DFT results

Formula  System  Method  Remark  Hf 4f7/2 XPS peak position on a binding-energy scale zeroed at the adsorbate-free surface's vacuum level and calibrated with one measured line [eV]
bare monoclinic HfO2(-111)  Hf atom (in C9H24HfN3; bonded to 3 N, and to 3 O of the surface) of the adsorbed product of the step Hf(NEtMe)4 → Hf(NEtMe)3* + NEtMe*, coverage 0.76 per nm²  PBEsol ΔSCF on r2SCAN+rVV10 geometries  its lab check passed, but had no case like this; its calibration, in a metal, may not carry over; the product may have lower forms; less sure for a transition metal in a compound  20.86